We ran HSE06 on CaY2Zn4Si4 (space group Immm) and found that its computed energy gap is 0.00 eV.

When C₆H₁₈Cl₄MnN₂ (space group P2₁/c) is calculated with r2SCAN+rVV10, the total magnetic moment per atom is 0.00 μ_B/atom.

We ran r2SCAN+rVV10 on RbAgScBr₅ (space group C2/c) and found that its mean Bader basin volume V_Bader of Rb is 28.9 Å³, its mean Bader basin volume V_Bader of Ag is 24.9 Å³, its mean Bader basin volume V_Bader of Sc is 10.4 Å³ and its mean Bader basin volume V_Bader of Br is 38.1 Å³.

When SrAgZn11 (space group C2/m) is calculated with r²SCAN, the n(Ag 4d) per atom summed over filled states is 9.8, the centroid of the occupied Ag 4d PDOS (E_F = 0) is -5.54 eV, the n(Zn 3d) per atom summed over filled states is 10 and the centroid of the occupied Zn 3d PDOS (E_F = 0) is -7.61 eV.

We ran r2SCAN+rVV10 on C10H13ClO2 (space group P21) and found that its hull distance is 197 meV/atom, its energy of cohesion is 4.62 eV per atom and its theoretical density is 1.43 g/cm^3.

We ran r²SCAN on Hf3NbSn2C2 (space group P3m1) and found that its product of resistivity and electron mean free path along the least favourable axis is 32.7 ×10⁻¹⁶ Ω m².

When Pt₂Ag₅Au₅ (space group C2/m) is calculated with r²SCAN, the mean Bader basin volume V_Bader of Pt is 18.5 Å³, the mean Bader basin volume V_Bader of Ag is 15.2 Å³ and the mean Bader basin volume V_Bader of Au is 18.1 Å³.

When BaAgAu₂Si (space group P4/mmm) is calculated with r²SCAN, the density of states at the Fermi level is 0.31 per eV per atom.

When tribarium tungstate (space group P-1) is calculated with r²SCAN, the effective mass of holes at 7° to the bc-plane normal is 2.1 mₑ, the m_h at 12° to the (001) plane normal is 9.5 mₑ and the m_h* (13° from b) is 12 mₑ.

When Ti₂Ru₃Sb₂ (space group R3m) is calculated with r²SCAN, the E_g (r2SCAN, no SOC) is 0.55 eV.

We ran r2SCAN+rVV10 on SrLaAuTe2S (space group Cmcm) and found that its electric field gradient V_zz at Sr is -1.68 ×10²¹ V/m², its Sr quadrupolar asymmetry parameter η_Q is 0.30, its magnitude of the Sr quadrupole coupling constant is 12.4 MHz, its position of the highest-frequency peak in the strontium NQR spectrum is 2.04 MHz, its electric field gradient V_zz at La is -4.51 ×10²¹ V/m² and its La quadrupolar asymmetry parameter η_Q is 0.12.

We ran r2SCAN shifted to the HSE06 gap on ZnSnP₂O₇ (space group P-1) and found that its n (λ = 589 nm, E at 52° to b) is 1.74, its n (λ = 589 nm, E at 46° to b) is 1.76 and its refractive index n at 28° from [100] (λ = 589 nm) is 1.80.

When YScNi₂Bi₂ (space group Pm) is calculated with r²SCAN, the formation energy per atom is -0.72 eV per atom.

We ran r2SCAN+rVV10 on FrCuPuS₃ (space group Cmcm) and found that its N_v at 300 K is 1e+20 per cm³, its energy separation to the next valence band of the same spin is 0.20 eV and its separation of the valence-band edges of the two spin channels is 0.39 eV.

We ran r²SCAN on NbSb₃O₈ (space group Pc) and found that its modulus of hydrostatic compression is 90.3 GPa.

When double perovskite Sr₂ErMoO₆ is calculated with r2SCAN+U, the n(Er 5d) per atom summed over filled states is 1.3, the barycentre of the filled part of the Er 5d band referenced to the valence band edge E_v is -4.08 eV, the n(Mo 4d) per atom summed over filled states is 3.5, the barycentre of the filled part of the Mo 4d band referenced to the valence band edge E_v is -4.99 eV, the n(O 2p) per atom summed over filled states is 5.0 and the barycentre of the filled part of the O 2p band referenced to the valence band edge E_v is -3.52 eV.

We ran r²SCAN on BaAg2RuF8 (space group P2/m) and found that its m_h at 2° to [001] is 18 mₑ.

When Ca₂Ni₄AlP₃ (space group P-4m2) is calculated with r²SCAN, the ratio of absorption cross-section to particle volume for a small sphere suspended in water at wavelengths of 400 to 700 nm is 25 μm²/μm³ and the ratio of absorption cross-section to particle volume for a small sphere suspended in water at wavelengths of 700 to 1350 nm is 8.1 μm²/μm³.

We ran r²SCAN on Ce2Mo2C3 (space group C2/m) and found that its imaginary part of the interband dielectric function at 0.5 eV is 57, its imaginary part of the interband dielectric function at 0.75 eV is 45, its imaginary part of the interband dielectric function at 1 eV is 35, its imaginary part of the interband dielectric function at 1.25 eV is 28, its imaginary part of the interband dielectric function at 1.5 eV is 24 and its imaginary part of the interband dielectric function at 2 eV is 16.

We ran r2SCAN+rVV10 shifted to the HSE06 gap on CaHg₂Cl₆ (space group P-1) and found that its static refractive index n(0) is 1.85, its ion-clamped dielectric constant is 3.43, its n at 589 nm is 1.89, its birefringence Δn at long wavelengths is 0.196, its birefringence at 589 nm is 0.215 and its Abbe number is 29.

When Hf₃Pd₂ZnAl₃ (space group P-62m) is calculated with r²SCAN, the density of states at the Fermi level is 0.44 per eV per atom.

When Mg₅AgAu₂In₂ (space group P4/mbm) is calculated with r²SCAN, the imaginary part of the interband dielectric function at 0.5 eV is 183, the imaginary part of the interband dielectric function at 0.75 eV is 103, the imaginary part of the interband dielectric function at 1 eV is 53, the imaginary part of the interband dielectric function at 1.25 eV is 37, the imaginary part of the interband dielectric function at 1.5 eV is 25 and the imaginary part of the interband dielectric function at 2 eV is 12.

When LiU₂O₆ (space group Pnn2) is calculated with r2SCAN+U, the average volume per atom is 14.3 A^3/atom.

We ran r2SCAN+rVV10 shifted to the HSE06 gap on Cs₂CeGdS₄ (space group P-3m1) and found that its static refractive index n(0) is 2.03, its ion-clamped dielectric constant is 4.12, its n at 589 nm is 2.09, its birefringence Δn at long wavelengths is 0.061, its birefringence at 589 nm is 0.073 and its Abbe number is 23.

When Zr₄In (space group Imma) is calculated with r²SCAN, the imaginary part of the interband dielectric function at 3 eV is 15 and the imaginary part of the interband dielectric function at 5 eV is 7.6.

We ran r²SCAN on ScRh2Ge (space group I4/mmm) and found that its nearest-neighbour bond length d(Rh–Ge) is 2.70 Å and its nearest-neighbour bond length d(Sc–Rh) is 2.70 Å.

When Bi12AlO20 (space group I23) is calculated with r²SCAN, the real permittivity ε′ at 633 nm is 5.5 and the absorptive part ε_2 of the complex permittivity for 633 nm light is 0.42.

We ran r²SCAN on Ba₃Mg₇Ge₄ (space group C2/m) and found that its incompressibility is 40 GPa.

When ScZrInAl (space group P4mm) is calculated with r²SCAN, the spectral reflectance R(λ) at 450 nm is 49 %, the spectral reflectance R(λ) at 550 nm is 47 %, the spectral reflectance R(λ) at 633 nm is 49 % and the spectral reflectance R(λ) at 650 nm is 49 %.

We ran r²SCAN on Ni₆Ga₂N (space group P4/mmm) and found that its electric field gradient V_zz at Ga is 0.85 ×10²¹ V/m², its Ga quadrupolar asymmetry parameter η_Q is 0.00, its magnitude of the Ga quadrupole coupling constant is 3.53 MHz, its position of the highest-frequency peak in the gallium NQR spectrum is 1.77 MHz, its electric field gradient V_zz at N is 1.68 ×10²¹ V/m² and its N quadrupolar asymmetry parameter η_Q is 0.00.

We ran r2SCAN+rVV10 on La₂BiAs₃ (space group Imm2) and found that its n(La 5d) per atom summed over filled states is 1.9, its n(La 4f) per atom summed over filled states is 0.2, its barycentre of the filled part of the La 4f band referenced to the valence band edge E_v is -1.08 eV, its n(Bi 6s) per atom summed over filled states is 1.9, its barycentre of the filled part of the Bi 6s band referenced to the valence band edge E_v is -10.59 eV and its n(Bi 6p) per atom summed over filled states is 2.5.

We ran r2SCAN+U on Ca₂Fe₃Sb(PO₄)₆ (space group R3) and found that its total magnetic moment per atom is 0.14 μ_B/atom.